Simulation summary

At the r²SCAN level, the oxygen self-interstitial (O_i) in monoclinic ZrO2 (charge +2, C1 symmetry, local vibrational mode: the only one) (remark: may lie within the host's longitudinal optical band) shows a proportion of the vibrational mode's kinetic energy localised on the oxygen of the defect of 0.50, a fraction of the mode's kinetic energy on one O atom 1.46 Å from the defect O atom of 0.29 and a fraction of the mode's kinetic energy on one O atom 1.49 Å from the defect O atom of 0.17.